Computed values

Crystal & Symmetry & System & Method & Remark & Calculated bandgap [eV] & observed \\
\hline
monoclinic lithium chromium molybdenum sulfide Li$_2$CrMoS$_4$ & P2/c, No. 13 & - & DFT (r2SCAN) & - & 1.11 & - \\
cubic Mn$_3$NTe & Pm$\bar{3}$m, No. 221 & - & DFT (r2SCAN) & - & 0.00 & - \\
ThIn$_{2}$F$_{6}$ & P$\bar{6}$2m & - & hybrid DFT (HSE06) & - & 3.09 & - \\
hexagonal intermetallic SmMgTl & P$\bar{6}$2m, No. 189 & - & DFT-PBE & 4f levels left out & 0.00 & - \\
cubic manganese nickel copper arsenide Mn$_4$Ni$_3$CuAs$_4$ & P$\bar{4}$3m, No. 215 & - & DFT (r2SCAN) & - & 0.00 & - \\
orthorhombic chromium phosphide CrP$_2$ & Pnnm, No. 58 & treated as non-magnetic & r2SCAN+rVV10 & - & 0.00 & - \\
K3Sb & P63/mmc & - & hybrid DFT (HSE06) & - & 0.98 & band gap = 1.1 eV (hexagonal, Na3As type, n-type) \\
cubic struvite analogue CsMgAsO$_4$·6H$_2$O & - & - & r2SCAN+rVV10 & - & 4.94 & - \\